First-principles data

At the LDA level, Fe replacing Pt (site 1 of 2) in Co-Pt-Ni compound CoPt3Ni4 (P4/mmm) (16.7% Fe) shows an electronic DOS in a window of about ±0.4 eV centered on the Fermi energy of 1.355 states/eV per atom, a spin polarization near the Fermi level of -35.74 %, a total spin magnetic moment of the cell of 12.2 μB and a maximum spin magnetic moment on a single atom of 2.867 μB.
At the DD-RSH-CAM level, Br replacing Se (site 4 of 4) in AlSe (aluminium monoselenide) (P6_3mc) (1 in 24) shows a calculated largest gap near EF of 1.139 eV, a total spin magnetic moment of the cell of 1 μB and a maximum spin magnetic moment on a single atom of 0.028 μB.
According to GGA-PBEsol, Ba2PN3 (P-1) has a volume of 16.7 A^3/atom.
According to rSCAN, TaCrP (tantalum chromium phosphide) (P-62m) (remark: doubtful: it includes the strain energy of another functional's geometry) has a formation enthalpy of -0.65 eV/atom.
At the LAK level, InAlPSb (P3m1) shows an electron effective mass of 0.13 m_e.
At the HSE level, Se substituting for O in Ni2SiO4 (Fd-3m) (1 in 16) shows a calculated largest gap near EF of 2.517 eV, a calculated HOMO-LUMO gap of 2.517 eV, a total spin magnetic moment of the cell of 16 μB and a maximum spin magnetic moment on a single atom of 1.761 μB.
At the r²SCAN level, the (001) surface of YP5 (P21/m) (10.3 Å film) shows an average nearest-neighbor distance of 2.286 angstrom, a vertical distance between the film's topmost and bottommost nuclei of 8.666 angstrom and a minimum nearest-neighbour distance of 2.133 angstrom.
According to HSE06+D3, an ultrathin sheet of YZnPS (R-3m) (1 layer) has an average nearest-neighbor distance of 2.517 angstrom, a z_max − z_min of the atomic positions of 9.467 angstrom and an a-axis lattice constant of 4.009 angstrom.
According to r²SCAN, neutral Al on the In site in Mg-In-Al compound MgInAl (P4/nmm) (54-atom cell) has an avg. 1NN radial relaxation around the defect (+ outward, − inward) of -0.060 angstrom and a maximum host-atom displacement Δr_max of 0.162 angstrom.
According to r²SCAN, O replacing N (site 2 of 2) in Zr4InN3 (zirconium indium nitride) (P6_3/mmc) (1 in 18) has an electronic DOS in a window of about ±0.4 eV centered on the Fermi energy of 0.309 states/eV per atom.
At the HSE level, a neutral O-site vacancy (site 1 of 4) in Sn2GeSiO8 (Imm2) (36-atom cell) shows a calculated largest gap near EF of 2.718 eV and a calculated HOMO-LUMO gap of 2.718 eV.
According to r²SCAN, a (110) slab of Zr-Pd-Ag compound ZrPdAg (I4mm) (4.9 Å film) has a calculated electronic band gap of 0.00 eV.